Within DFT (r2SCAN), Hf4IrRh3As4 in #215 is found to have a formation energy per atom of -1.08 eV per atom. MgCd2ZnS4 in #160 was studied in GAM (remark: doubtful: it includes the strain energy of another functional's geometry), where its formation energy per atom equals -0.68 eV per atom. HgMgZn2Te4 in #6 was studied in WC, where its formation energy per atom equals -0.36 eV per atom. Ba2SrV2O8 in #166 was studied in hybrid DFT (HSE06), where its formation energy per atom equals -3.00 eV per atom. Within optB88-vdW, an isolated sheet of VMoNbS6 in #8 (number of layers: 1) (remark: doubtful: it includes the strain energy of another functional's geometry) is found to have a formation energy per atom of -1.02 eV per atom. ScIrO4 in #14 was studied in SevenNet-0 (machine-learned potential), where its formation energy per atom equals -1.90 eV per atom. Cs2KNaAu2As2 in #6 was studied in AM05 (remark: doubtful: it includes the strain energy of another functional's geometry), where its formation energy per atom equals -0.47 eV per atom. Al6AsSb5 in #5 was studied in mBEEF (remark: doubtful: it includes the strain energy of another functional's geometry), where its formation energy per atom equals -0.34 eV per atom.